Computed values

Compound, Symmetry, Case, Functional, Remark, Result
LiInHf2O6, "Pmm2, #25", -, PBE, doubtful: it includes the strain energy of another functional's geometry, formation enthalpy -2.58 eV/atom
TaNb2WSi4, R3m, -, PET-OMAD-S (machine-learned potential), doubtful: it relaxed to a cell whose proportions differ from the given one's by over 8%, compression modulus 162 GPa
MnFeNi6, "P4/mmm, #123", (001) in-plane biaxial strain of -1%, MEAM (force field), -, atomic volume 11.2 Å^3/atom
CdHgZnS3, "P3m1, #156", -, PET-MAD-S 1.6 (machine-learned potential), -, formation enthalpy -0.66 eV/atom
ordered Sn0.25Si0.75O2, "C2/m, #12", "(010) plane strained biaxially by +2%, remaining dimensions unchanged", PBEsol+D3(BJ), -, theoretical E_gap 2.95 eV
Al3PAs2, Imm2, -, PBEsol, -, formation enthalpy -0.48 eV/atom
MnNiPO5, "C2/c, #15", -, PBE+U, -, largest single-site spin moment (m_max) 3.920 μ_B
Bi2O2Se, "I4/mmm, #139", under uniaxial strain of -1.5% in the [001] direction, PBE+D3(BJ), -, theoretical min. direct gap 1.268 eV